Calculated properties

| Crystal | Case | Theory | Remark | Mo 3d5/2 XPS peak position on a Fermi-referenced binding-energy scale calibrated with one measured line [eV] | Mo 3d5/2 chemical shift referenced to the substrate's own Mo 3d5/2 line [eV] |
|---|---|---|---|---|---|
| pristine Mo(110) | surface Mo atom (bonded to H and 10 Mo, and to Si of the adsorbate; 0.1 Å above the adsorbate-free surface's top heavy atom; one of 5 alike) beside reacted trisilylamine (split into H7NSi3 (on Mo) and 2 × H (on Mo)), coverage = 0.89/nm2 | PBEsol ΔSCF on r²SCAN+rVV10 geometries | its lab check passed, but had no case like this; other products may be lower | 227.69 | -0.20 |